Simulation summary

pristine (0001) facet of α-Al2O3, etch step CH2F2(g) → CH2F (on 1 O) + F (on 1 Al) (CH2F2 breaking its C-F bond), 1.37 nm² surface cell; rev-vdW-DF2//r2SCAN+rVV10 (remark: not checked against measurements); reactant adsorption energy (negative if bound): -0.80 eV; reaction energy from separated reactants to product: -1.92 eV
an adlayer of atomic F on Ru/Si-terminated CsCl-type RuSi(110), 0.97 nm² cell; RPBE//rev-vdW-DF2 (remark: not checked against measurements; the surface itself rearranges; may be far too high, as forms that rebuild the surface were set aside); mean reaction energy per adsorbate for forming the adlayer from F2(g), at 16.5 nm⁻²: -2.91 eV
ferroelectric Pca2_1 Hf0.5Zr0.5O2(001) film sandwiched between Mo(110) electrodes under short-circuit conditions, 8 cation planes thick, ordered alloy, bcc Mo strained to fit the film, abrupt single-domain model, polarization counted from cubic fluorite, with Ti in place of all the outermost cations at its top interface, at the bottom electrode; r2SCAN+rVV10 (remark: this method missed its lab check; includes any change in the interface's bonding); change in electron barrier height on polarisation reversal (pointing away from the electrode minus towards it): 0.27 eV; change in electron Schottky barrier height on polarization reversal, scaled to a thick film (P away from minus toward the electrode): 0.25 eV; effective screening length λ: 0.020 angstrom
non-crystalline Si3N4 with 4.3 surface NH2 and 4.3 surface NH per square nanometer, MoO2Cl2 adsorbed on a full inhibitor layer of butyltrihydroxysilane (bound by Si(nBu)(OH)3 + NH2* → SiC4H11O3* + NH3; 3.4 per nm²), less one molecule per cell,, 1.16 nm² surface unit cell, gas-phase pressure of 10 Pa; transition-state theory on rev-vdW-DF2//r2SCAN+rVV10 (remark: not checked against measurements; one patch of a glass that a learned potential made; the reference layer relaxed to a lower form; the slab has a lower form; with estimated vibrations); log10 θ_mol,eq (fractional, non-reactive) at 400 °C: -6.1